Simulation summary

- Rh6ZrGe4 (No. 187), neutral Rh on the Ge site (9-fold site), 33-atom cell, chemical potentials of the pure elements: PBEsol formation enthalpy 4.32 eV
- Rh5Ge2Si (No. 55), (1 0 0) surface plane, film 13.4 angstroms in thickness: HSE06 calculated energy band gap 0.00 eV
- PtIrLa3 (No. 12), Cu on the Pt site, 1-in-6 replacement: PBEsol ΔE_sub 2.19 eV
- Ni5ZrSc4 (No. 123), (1 1 0) surface plane, film 8.8 angstroms in thickness: r²SCAN+rVV10 workfunction 3.61 eV
- Sc2S2Se (No. 71), (1 0 0) surface plane, film 14.9 angstroms in thickness: HSE12s calculated energy band gap 2.06 eV
- MnScGe (No. 129): HSE12 near-Fermi-level density of states (DOS, window half-width ≈ 0.4 eV) 0.278 states/eV per atom, spin polarisation of the electronic states near the Fermi level -45.43 %, largest atomic spin magnetic moment 3.930 μ_B
- Fe5Ge3 (Im-3m): HSE06 (remark: doubtful: it includes the strain energy of another functional's geometry) E_form 0.30 eV/atom
- AsO2, P on the O site (site 1 of 3) in a sheet, 1-in-16 replacement: optPBE-vdW total magnetization of the cell 1 μ_B, largest atomic spin magnetic moment 0.367 μ_B
- NbFeSr2O6 (No. 14), (0 1 0) surface plane, film 11.1 angstroms in thickness: PBEsol (remark: not the ground state) surface energy per unit area 1.06 J/m^2
- Pb2GeO4 (No. 70): HSE06 conduction-band effective mass 0.52 mₑ
- Rh2LaP2 (No. 139), (1 0 0) surface plane, film 4.1 angstroms in thickness: r²SCAN surface energy per unit area 1.52 J/m^2
- Sn3IrLa (No. 107), (1 0 0) surface plane, film 11.9 angstroms in thickness: r²SCAN surface energy per unit area 0.79 J/m^2
- NiAs-type ScTe (No. 194), Sn on the Sc site, 1-in-24 replacement: HSE06 ΔE_sub 3.06 eV
- Sr3Ni3Ga4 (R3m), (11-20) surface, 15.4 Å film: r²SCAN+rVV10 near-Fermi-level density of states (DOS, window half-width ≈ 0.2 eV) 0.572 states/eV per atom
- Cu2MgI4 (No. 121): PET-MAD-S 1.6 (machine-learned potential) E_form -0.74 eV/atom
- AlSr (No. 63), neutral vacant Al site (4-fold site), supercell size: 32 atoms, chemical potential limit: Al-rich: r²SCAN+D3(BJ)-ATM formation enthalpy 1.18 eV